Computed values

At the r2SCAN+rVV10 level, the reaction O-H* + SiH3(NMe2) → O-SiH3* + HNMe2 (first ligand exchange) on amorphous SiO2 with 4.1 OH per nm² (1.45 nm² cell) (remark: one patch of a glass that a learned potential made) shows a formed Si-O bond length in the final state (FS) of 1.67 angstrom and a formed H-O bond length in the final state (FS) of 0.97 angstrom.